First-principles data

Q: What does r2SCAN give for beta-V₄As₃?
A: The maximum integrated spin magnetization within an atomic sphere is 1.68 μB.

Task: estimate the r2SCAN result for Ir₄Zn₃Ga (#139).
Answer: atomic volume 13.6 Å^3/atom

Q: What does r2SCAN+rVV10 give for Na2NpPuCl8 (P2/m)?
A: The net magnetic moment μ is 0.75 μ_B/atom.

Q: What does r2SCAN+U give for LiMnF₄·H₂O (#62)?
A: The m_e* along b is 2.8 m_0, the electron effective mass along c is 5.9 m_0 and the m_e*[100] is 6.1 m_0.

Q: What does r2SCAN give for Cu₂AsSeS₂ (#36)?
A: The imaginary part of the interband dielectric function at 3 eV is 10 and the imaginary part of the interband dielectric function at 5 eV is 3.3.

Task: estimate the r2SCAN result for Ca₂La₂Rh₃ (#166).
Answer: CIE L* 76, a* 3, b* value 9 and C* (CIELAB color) 10

Q: What does r2SCAN give for Pd₁₅AuIn₄ (#123)?
A: The Pd 4d orbital occupancy per atom is 9.4, the occupied Pd 4d band center relative to the Fermi level is -2.45 eV, the Au 5d orbital occupancy per atom is 9.7, the occupied Au 5d band center relative to the Fermi level is -4.21 eV, the In 5s orbital occupancy per atom is 1.1 and the occupied In 5s band center relative to the Fermi level is -6.11 eV.

Task: estimate the r2SCAN result for RbGa3 (I-4m2).
Answer: bulk elastic modulus 38 GPa